Computed values

## 60°-aligned WSe2 (bottom)/MoSe2 (top) heterobilayer with stacking order AbA-BaB, sites lettered from the bottom, anions in capitals, strained to a common lattice, doped by two symmetric gates, carriers at 300 K, atoms held fixed, steps are vacuum above minus below, each extrapolated to the plane midway between the outermost atoms
rev-vdW-DF2 results
remark: the same calculation in r2SCAN+rVV10 missed its lab check
potential step at a hole density of 3×10¹³ cm⁻²: -90.0 mV
potential step at a hole density of 1×10¹³ cm⁻²: -58.0 mV
potential step at a hole density of 0.3×10¹³ cm⁻²: -45.3 mV
ΔV (undoped): -39.6 mV
electrostatic potential step at ne = 0.3×10¹³ cm⁻²: -49.9 mV
electrostatic potential step at ne = 1×10¹³ cm⁻²: -71.7 mV

## 4-layer stack of BN in Ab Bc Ca Ab stacking, notation starts at the bottom, capitals mark anions, charge added by symmetric dual gating, carriers thermalized at 300 K, structure kept fixed, step is the potential change from the lower vacuum to the upper, each extrapolated to the plane centered between the outermost atoms
r²SCAN+rVV10 results
remark: this method missed its lab check
potential step at a hole density of 3×10¹³ cm⁻²: 16.5 mV
potential step at a hole density of 1×10¹³ cm⁻²: 105.5 mV
potential step at a hole density of 0.3×10¹³ cm⁻²: 271.4 mV
ΔV (undoped): 362.4 mV